Calculated properties

| Formula | Symmetry | Theory | Average volume per atom [Å³ per atom] |
|---|---|---|---|
| AlBNP | R3m, No. 160 | PBE+D3(BJ) | 11.4 |
| RuRh | P-3m1, No. 164 | DFT-r2SCAN | 13.6 |